| formula | symmetry | case | experimental value | functional | remark | result |
|---|---|---|---|---|---|---|
| Rh2Ir intermetallic | No. 63 | - | - | DFT-r2SCAN | - | ratio of the second-largest to the largest principal plasma energy 0.94; solar absorptivity of a planar surface 19 %; T_vis (daylight, 10 nm thick film) 10 %; plasmonic quality factor −ε_1/ε_2 at 633 nm 0.95; spectral reflectance at 633 nm 79 %; ΔR between polarizations at 633 nm 5 points |
| TiWMoO8 (titanium tungsten molybdenum oxide) | No. 4 | - | - | DD-r2SCANH with spin-orbit coupling | - | DD-r2SCANH minimum direct gap minus fundamental gap 0.02 eV |
| Y2GeI2 | No. 166 | - | - | DFT-HSE06 | - | calculated minimum direct energy gap 1.04 eV |
| vanadium pentoxide | No. 85 | temperature: 300 | V2O5 (Pmmn): thermal conductivity = 4.4 W/(m K) (298 K) | Boltzmann equation in PET-MAD, on a structure that the potential relaxed and DFT didn't | - | average lattice thermal conductivity at room temperature from the Boltzmann transport equation with a machine-learned potential 3.77 W m-1 K-1; lattice contribution to the thermal conductivity at room temperature, maximum over all directions (Boltzmann transport, machine-learnt potential) 4.95 W m-1 K-1; lowest directional lattice thermal conductivity at room temperature from the Boltzmann transport equation with a machine-learning interatomic potential 1.42 W m-1 K-1; max-to-min anisotropy ratio of the phonon thermal conductivity at room temperature from BTE calculations with a machine-learned force field 3.48; average lattice thermal conductivity without isotope scattering at room temperature from the Boltzmann transport equation with a machine-learned interatomic potential 3.78 W m-1 K-1; average phonon broadening relative to mode frequency at room temperature from the BTE with a machine-learning force field 4.01 % |
| Ir2B | Pnnm | - | - | DFT-r2SCAN | - | E_f -0.04 eV per atom |
| NaCuAl2Te4 (sodium copper aluminum telluride) | No. 12 | - | - | a fit to the RPA's screening (on r2SCAN's bands) | - | inverse screening length 1.13 Å⁻¹ |
| Mo3C2 (molybdenum carbide) | No. 12 | (130) slab | - | DFT (LDA) | - | γ_surf 2.79 J m-2 |
| TaReB (tantalum rhenium boride) | No. 51 | (100) slab | - | DFT-r2SCAN | - | γ_surf 3.79 J m-2 |
| ZrAuGa | F-43m | temperature: 300 | - | DFT-r2SCAN | - | r2SCAN Boltzmann-transport lattice thermal conductivity κ_l along the best-conducting direction at room temperature 15.56 W m-1 K-1; isotopically pure average lattice thermal conductivity at room temperature (r2SCAN, BTE) 15.76 W m-1 K-1; four-phonon contribution to the total scattering rate of heat-carrying phonons at room temperature (BTE, r2SCAN) 5.9 %; mean free path above which phonons carry half of the heat at room temperature (Boltzmann transport, r²SCAN) 193.8 nm; a-axis lattice thermal conductivity at room temperature (r2SCAN, phonon BTE) 15.56 W m-1 K-1; b-axis κ_l at room temperature obtained by solving the BTE with the r²SCAN functional 15.56 W m-1 K-1 |
| Sc2Te2Se | No. 166 | gap: HSE06, wavelength: 193, period: 100, width: 30, height: 150 | - | r2SCAN+rVV10 with the gap of HSE06, with independent particles | - | n_film(193 nm) 1.76; thin-film extinction coefficient (k) at λ = 193 nm 1.24 |
| (010) V7SbO20 surface | No. 1 | - | - | r2SCAN+rVV10 | may be polar | γ_surf 0.60 J m-2 |
| LaRh2B2 (lanthanum rhodium boride) | No. 70 | - | - | DFT-r2SCAN | - | density 8.06 g cm⁻³; E_hull (compound itself excluded from the hull) -9 meV per atom; E_coh per atom 6.20 eV per atom; total density of states (TDOS) at E_F 0.38 per eV per atom |
| VCoGe | Pnma | - | - | DFT-r2SCAN | - | rms Fermi velocity 1.14 10⁵ m/s |
| orthorhombic aluminum molybdate | - | - | - | DFT-r2SCAN | - | E_f -2.46 eV per atom |
| Cs2AgSbTe4 | Fddd | - | - | DFT-r2SCAN | - | density 4.93 g cm⁻³; E_hull (compound itself excluded from the hull) 38 meV per atom; E_coh per atom 2.59 eV per atom |
| TiFeRhAl intermetallic | No. 129 | - | - | DFT-r2SCAN | - | magnetization M 0.00 μB per atom |
| BiInSe (bismuth indium selenide) | No. 62 | temperature: 600, bands: hse06, carriers: electrons, doping: 19 | - | strained cells' stresses (r2SCAN+rVV10) | - | AMSET input longitudinal modulus 52 GPa |
| Dy9S8F11 | No. 12 | - | - | r2SCAN+rVV10 with independent particles and HSE06's gap, where absorption reaches 1 per μm | 0.44 eV above the gap | threshold energy hν for an absorption coefficient of 1 per micron 2.63 eV |
| CaYNi2H6 (calcium yttrium nickel hydride) | No. 225 | - | - | DFT-PBEsol | - | E_f -0.56 eV per atom |
| PtGa2V2Te7 (platinum gallium vanadium telluride) | No. 156 | - | - | r2SCAN+D4 | - | magnetization M 0.00 μB per atom |
| pyrite FeS2 | Pa-3 | - | density = 5 g/cm³ (pyrite), cohesive energy = 3.9802 eV per atom (298.15 K, atomisation enthalpy at 298 K) | DFT-r2SCAN | - | density 5.05 g cm⁻³; E_hull (compound itself excluded from the hull) 11 meV per atom; E_coh per atom 4.03 eV per atom |
| SrSi2 | P6/mmm | - | - | DFT-r2SCAN | - | magnetization M 0.00 μB per atom |
| CdZn2TeIBr3 | C2221 | - | - | DFT-r2SCAN | - | magnetization M 0.00 μB per atom |
| FePt2SbO8 | No. 71 | temperature: 300 | - | DFT-HSE06 | without scattering by spins | HSE06 BTE lattice thermal conductivity κ_L in the best-conducting direction at room temperature 64.36 W m-1 K-1; directionally averaged lattice thermal conductivity κ_L of the isotopically pure crystal at room temperature from the HSE06 phonon BTE 45.60 W m-1 K-1; 300 K lattice thermal conductivity (LTC) along a from the Peierls–Boltzmann equation using HSE06 31.41 W m-1 K-1; lattice thermal conductivity κ_b at room temperature from HSE06 BTE calculations 39.79 W m-1 K-1; HSE06 lattice thermal conductivity κ_lat in the c direction at room temperature from the phonon Boltzmann equation 64.36 W m-1 K-1 |